First-principles data

r2SCAN ΔSCF on r2SCAN+rVV10 geometries run on amorphous Si3N4 slab terminated by NH2 (4.3 nm⁻²) and NH (4.3 nm⁻²), C atom (in C9H10O2Ru; bonded to O and Ru) of reacted RuCpEt(CO)2 (inserted into a surface Si-N bond), at a coverage of 0.86/nm² (remark: its lab check passed, but had no case like this; one small patch, and a learned potential made the glass; the surface is metastable, as it has a lower form; other products may be lower) finished: carbon 1s ionisation energy referred to the adsorbate-free surface's vacuum level after calibration against a single measured line = 290.05 eV